Computed values

formula; system; theory; remark; result
wurtzite AlN with Lu on 8.33% of the cation sites; stress-free, one quasi-random Al44Lu4N48 cell, uniform polarization reversal through the layered hexagonal structure; r²SCAN+rVV10; not checked against measurements; "switching barrier 204.8 meV per formula unit; energy of the reversed state relative to the start, with the dopants left in place 0.3 meV per formula unit; spontaneous polarization (half the charge switched along c) 128.2 μC/cm²"
Fe-substituted polar orthorhombic ZrO2 with Fe on 12.5% of cation sites and 3.12% of the O sites vacant to compensate it; stress-free boundary conditions, one quasirandom Zr28Fe4O62 simulation cell, whole-cell polarization switching that swaps polar and spacer layers; r²SCAN+rVV10; not checked against measurements; "switching barrier 59.0 meV per formula unit; energy of the reversed state relative to the start, with the dopants left in place 48.3 meV per formula unit; spontaneous polarization (half the charge switched along c) 42.9 μC/cm²"
polar orthorhombic HfO2 with Ti substituting for 6.25% of the cations; biaxially strained (-1%) (111) film, single Hf30Ti2O64 SQS, coherent polarization reversal, O-crossing path through Pbcm (cation planes traversed); r²SCAN+rVV10; not checked against measurements; "switching barrier 145.4 meV per formula unit; energy of the reversed state relative to the start, with the dopants left in place -1.6 meV per formula unit; spontaneous polarization (half the charge switched along c) 67.3 μC/cm²; spontaneous polarization (normal to the film) 39.7 μC/cm²"
polar orthorhombic Hf0.5Zr0.5O2 with Ge substituting for 6.25% of the cations; biaxially strained (-3%) (001) film, single Hf15Zr15Ge2O64 SQS, coherent polarization reversal, O-crossing path through Pbcm (cation planes traversed); PBEsol; not checked against measurements; "switching barrier 112.6 meV per formula unit; energy of the reversed state relative to the start, with the dopants left in place 1.5 meV per formula unit; spontaneous polarization (half the charge switched along c) 72.0 μC/cm²"
polar orthorhombic (Pca21) HfO2 with Al on 12.5% of the cation sites and compensating vacancies on 3.12% of the O sites, with the dopants clustered on neighbouring sites; stress-free, Hf28Al4O62 cell, uniform polarization reversal with oxygen crossing the cation planes, through Pbcm; r2SCAN; not checked against measurements; "switching barrier 187.4 meV per formula unit; energy of the reversed state relative to the start, with the dopants left in place 39.8 meV per formula unit; spontaneous polarization (half the charge switched along c) 85.1 μC/cm²"
polar orthorhombic (Pca21) HfO2 with Zr on 50% of the cation sites, with the dopants filling adjacent cation planes in turn, normal to the polar phase's a axis; stress-free, Hf16Zr16O64 cell, uniform polarization reversal with the polar and spacer layers swapping roles; PBEsol; "not checked against measurements; another path to the same state is lower"; switching barrier 97.8 meV per formula unit
polar orthorhombic (Pca21) ZrO2 with Y on 6.25% of the cation sites and compensating vacancies on 1.56% of the O sites; (001) film at +1% biaxial strain, one quasi-random Zr30Y2O63 cell, uniform polarization reversal with the polar and spacer layers swapping roles; r2SCAN; not checked against measurements; "switching barrier 28.3 meV per formula unit; energy of the reversed state relative to the start, with the dopants left in place 12.3 meV per formula unit; spontaneous polarization (half the charge switched along c) 41.9 μC/cm²"
polar orthorhombic Hf0.5Zr0.5O2 with Ti substituting for 6.25% of the cations; (111) layer under equibiaxial strain of 0%, one Hf15Zr15Ti2O64 special quasi-random cell, domain-wall-free switching with interchange of spacer and polar sublayers; r²SCAN+rVV10; "not checked against measurements; another path to the same state is lower"; switching barrier 72.9 meV per formula unit
HfO2 in the polar orthorhombic Pca2_1 phase; -2% biaxially strained (001) film, homogeneous polarization reversal along the T-phase path; LDA; not checked against measurements; "switching barrier 80.6 meV per formula unit; spontaneous polarization (half the charge switched along c) 62.2 μC/cm²"
Ba-substituted polar orthorhombic HfO2 with Ba on 3.12% of cation sites and 1.56% of the O sites vacant to compensate it; film orientation (111), biaxial strain 0%, one Hf31BaO63 SQS, switching path: uniform, via tetragonal; r²SCAN+rVV10; "not checked against measurements; the tetragonal structure is distorted"; "switching barrier 78.5 meV per formula unit; energy of the reversed state relative to the start, with the dopants left in place 55.8 meV per formula unit; spontaneous polarization (half the charge switched along c) 49.0 μC/cm²; spontaneous polarization (normal to the film) 28.5 μC/cm²"
magnesium-doped wurtzite ZnO (50% of cation sites); biaxially strained (+2%) (0001) film, single Zn24Mg24O48 SQS, coherent polarization reversal through the layered hexagonal phase; r²SCAN+rVV10; not checked against measurements; "switching barrier 65.8 meV per formula unit; energy of the reversed state relative to the start, with the dopants left in place 0.0 meV per formula unit"
Ni-substituted polar orthorhombic ZrO2 with Ni on 9.38% of cation sites and 4.69% of the O sites vacant to compensate it; σ = 0, Zr29Ni3O61 SQS (one configuration), lowest path found for P reversal of 32 f.u., no constraint on the path; PBEsol; "not checked against measurements; its saddle is one of uniform reversal"; switching barrier 11.9 meV per formula unit
polar orthorhombic (Pca21) ZrO2 with In on 12.5% of the cation sites and compensating vacancies on 3.12% of the O sites; stress-free, one quasi-random Zr28In4O62 cell, uniform polarization reversal through the tetragonal structure; HSE06 on r²SCAN+rVV10 geometries; not checked against measurements; switching barrier 29.4 meV per formula unit
Gd-substituted polar orthorhombic Hf0.5Zr0.5O2 with Gd on 6.25% of cation sites and 1.56% of the O sites vacant to compensate it; (111) layer under equibiaxial strain of -3%, one Hf15Zr15Gd2O63 special quasi-random cell, domain-wall-free switching with interchange of spacer and polar sublayers; r²SCAN+rVV10; not checked against measurements; "switching barrier 37.4 meV per formula unit; energy of the reversed state relative to the start, with the dopants left in place 21.5 meV per formula unit; spontaneous polarization (half the charge switched along c) 53.8 μC/cm²; spontaneous polarization (normal to the film) 32.5 μC/cm²"
polar orthorhombic (Pca21) HfO2 with Mg on 3.12% of the cation sites and compensating vacancies on 1.56% of the O sites; (001) film at -3% biaxial strain, one quasi-random Hf31MgO63 cell, uniform polarization reversal with the polar and spacer layers swapping roles; HSE06 on r²SCAN+rVV10 geometries; not checked against measurements; switching barrier 80.3 meV per formula unit
wurtzite ZnO with Li on 4.17% of the cation sites and Ga on 4.17% of the cation sites; stress-free, one quasi-random Zn44Li2Ga2O48 cell, lowest unconstrained path found for polarization reversal in 48 formula units; PBEsol; not checked against measurements; switching barrier 55.4 meV per formula unit
polar orthorhombic HfO2 with Ce substituting for 6.25% of the cations; (001) film, -2% biaxial strain, one Hf30Ce2O64 SQS, lowest-barrier unconstrained switching path found, 32 f.u.; HSE06 on r²SCAN+rVV10 geometries; "not checked against measurements; the path passes a structure below both polar states"; switching barrier 38.4 meV per formula unit
wurtzite GaN with Zn on 12.5% of the cation sites and Zr on 12.5% of the cation sites; stress-free, one quasi-random Ga36Zn6Zr6N48 cell, uniform polarization reversal through the layered hexagonal structure; LDA; not checked against measurements; "switching barrier 303.2 meV per formula unit; energy of the reversed state relative to the start, with the dopants left in place -4.6 meV per formula unit; spontaneous polarization (half the charge switched along c) 125.4 μC/cm²"
polar orthorhombic Hf0.5Zr0.5O2 with Ce substituting for 6.25% of the cations; (001) layer under equibiaxial strain of +1%, one Hf15Zr15Ce2O64 special quasi-random cell, domain-wall-free switching with interchange of spacer and polar sublayers; HSE06 on r²SCAN+rVV10 geometries; not checked against measurements; switching barrier 50.6 meV per formula unit
polar orthorhombic (Pca21) Hf0.5Zr0.5O2 with Al on 6.25% of the cation sites, Si on 3.12% of the cation sites and compensating vacancies on 1.56% of the O sites; stress-free, one quasi-random Zr15Hf14Al2SiO63 cell, uniform polarization reversal with oxygen crossing the cation planes, through Pbcm; r2SCAN; "not checked against measurements; the polar phase is strongly distorted"; "switching barrier 165.2 meV per formula unit; energy of the reversed state relative to the start, with the dopants left in place 7.9 meV per formula unit; spontaneous polarization (half the charge switched along c) 83.3 μC/cm²"
P6_3mc ZnO; (0001) film, -2% biaxial strain, homogeneous polarization switching via the h-BN-like structure; RPA@r²SCAN on r²SCAN+rVV10 geometries; not checked against measurements; switching barrier 415.8 meV per formula unit
scandium-doped wurtzite GaN (8.33% of cation sites); (0001) film, -1% biaxial strain, one Ga44Sc4N48 SQS, lowest-barrier unconstrained switching path found, 48 f.u.; r²SCAN+rVV10; not checked against measurements; switching barrier 114.5 meV per formula unit
lutetium-doped wurtzite AlN (16.7% of cation sites); (0001) film, -3% biaxial strain, one Al40Lu8N48 SQS, lowest-barrier unconstrained switching path found, 48 f.u.; LDA; not checked against measurements; switching barrier 85.8 meV per formula unit